DFT results

(100)-oriented W3TiKSi8N16 surface (space group Amm2, No. 38) / the study of adsorption in HSE06+D4 (starting from r²SCAN's structures) / energy change on oxygen adsorption using the HSE06 hybrid functional with Grimme's D4 dispersion 2.97 eV
ZnIn2GeN4 (space group Pna21), (010) surface / the study of adsorption in HSE06+D4 (starting from r²SCAN's structures) / energy change on oxygen adsorption using the HSE06 hybrid functional with Grimme's D4 dispersion 2.12 eV / energy change on sulfur adsorption using the HSE06 hybrid functional with Grimme's D4 dispersion -0.58 eV / HSE06-D4 adsorption energy of O relative to that of S 2.69 eV
(100)-oriented CuAsSe surface (space group Pbcn, No. 60) / the study of adsorption in HSE06+D4 (starting from r²SCAN's structures) / energy change on oxygen adsorption using the HSE06 hybrid functional with Grimme's D4 dispersion 1.23 eV / energy change on sulfur adsorption using the HSE06 hybrid functional with Grimme's D4 dispersion 0.50 eV / HSE06-D4 adsorption energy of O relative to that of S 0.73 eV
(106)-oriented Cd5Mg2Sb2Te4 surface (space group C2/c, No. 15) / the study of adsorption in HSE06+D4 (starting from r²SCAN+rVV10's structures) / energy change on oxygen adsorption using the HSE06 hybrid functional with Grimme's D4 dispersion 0.97 eV / energy change on sulfur adsorption using the HSE06 hybrid functional with Grimme's D4 dispersion -0.38 eV / HSE06-D4 adsorption energy of O relative to that of S 1.35 eV
(010)-oriented SnCd2GeN4 surface (space group Pmn21, No. 31) / the study of adsorption in HSE06+D4 (starting from r²SCAN+rVV10's structures) / energy change on oxygen adsorption using the HSE06 hybrid functional with Grimme's D4 dispersion 2.27 eV / energy change on sulfur adsorption using the HSE06 hybrid functional with Grimme's D4 dispersion -0.35 eV / HSE06-D4 adsorption energy of O relative to that of S 2.62 eV